r2SCAN predicts that Hf₂AlSi₃ (Amm2, orthorhombic) has a magnetic moment of 0.0 μB/atom.
r2SCAN predicts that ZrPtAu (P4̄m2, tetragonal) has a cell volume per atom of 18 Å3/atom.
B3LYP gives Cu₁₆Al₁₆SnTe₁₅S₁₆ (P1, triclinic) a bandgap calculated with spin–orbit coupling (SOC) of 1.32 eV, a calculated density of 4.33 g/cm3 and a decomposition energy (negative if stable) of 71 meV atom⁻¹.
r2SCAN predicts that a (110)-oriented surface of Ca₃TiO₅ (P4/mmm, tetragonal) has an ionization potential (IP) of 5.7 eV.
r2SCAN predicts that BaSnAs₂ (C2/c, monoclinic) has a calculated smallest valence-to-conduction band separation at the same k-point of 1.04 eV and a bandgap calculated with spin–orbit coupling (SOC) of 0.97 eV.
r2SCAN+rVV10 gives Ta3Ru8Al3Sn2 (P4/mmm) a calculated density of 11.73 g/cm3, a decomposition energy (negative if stable) of 12 meV atom⁻¹, a cohesive energy (E_coh) of 6.69 eV/atom and an electronic DOS g(E_F) of 0.02 per eV per atom.
r2SCAN+rVV10 predicts that Sr2PBr (R-3m) has a calculated density of 3.79 g/cm3, a decomposition energy (negative if stable) of -57 meV atom⁻¹ and a cohesive energy (E_coh) of 4.06 eV/atom.
r2SCAN predicts that LiMg₂Zn₃ (P6₃/mmc, hexagonal) has a G of 39 GPa and a modulus of elasticity of 96 GPa.
r2SCAN predicts that AcRuO₃ (Pnma, orthorhombic) has a calculated density of 9.55 g/cm3, a decomposition energy (negative if stable) of 54 meV atom⁻¹, a cohesive energy (E_coh) of 6.04 eV/atom and an electronic DOS g(E_F) of 0.44 per eV per atom.
r2SCAN predicts that Al₃₄(NH)₄(NH₂)N₃₁ (Cm, monoclinic) has a G of 116 GPa and a modulus of elasticity of 288 GPa.
r2SCAN+rVV10 predicts that CoAlSi₂Te₆ (R3, rhombohedral) has a G of 20 GPa and a modulus of elasticity of 49 GPa.
HSE06 gives CuGaGeS₄ (I4̄, tetragonal) a cell volume per atom of 20 Å3/atom.
r2SCAN+U gives Ga3CrO6 (P-4m2) a largest atom-resolved magnetic moment of 2.42 μ_B, a spontaneous magnetization of 0.00 T and a FM stabilisation energy against the most favourable competing order of -9 meV per magnetic atom.
r2SCAN gives ScHf₃C₄ (I4/m, tetragonal) a G of 159 GPa and a modulus of elasticity of 385 GPa.
r2SCAN gives La3NiAlO7 (P63) a cell volume per atom of 14 Å3/atom.
r2SCAN predicts that AgZn₂IrO₄ (P3̄m1, trigonal) has an incompressibility of 163 GPa.
r2SCAN predicts that Ba2SrO(O2)2 (I4/mmm) (remark: without LO-TO splitting) has a top zone-centre optical mode of 945 1/cm.
r2SCAN+rVV10 predicts that a (221̄)-oriented surface of Ba₃Pt₂Bi₇ (P2/m, monoclinic) has a WF of 3.5 eV.
r2SCAN+U predicts that Cu₆SnO₈ (Fm3̄m, cubic) has a cell volume per atom of 13 Å3/atom.
r2SCAN gives Mn4Al5Bi (P4/nmm) a cell volume per atom of 16 Å3/atom.
r2SCAN+rVV10 predicts that LiVO₂(OH)₂ (P2₁, monoclinic) has an incompressibility of 35 GPa.
HSE06 predicts that CuInTiS₃ (Cmcm, orthorhombic) has a calculated smallest valence-to-conduction band separation at the same k-point of 0.16 eV and a bandgap calculated with spin–orbit coupling (SOC) of 0.16 eV.
PBEsol, at the ground state's structure predicts that Cs₂NaLaH₆ (Fm3̄m, cubic) has an estimated E_C − E_5d(Ce³⁺) of 0.51 eV.
RPBE predicts that a (001)-oriented surface of Rh₂TiGa (C2/m, monoclinic) has an energy of adsorption of CO (GGA-RPBE) of -1.10 eV.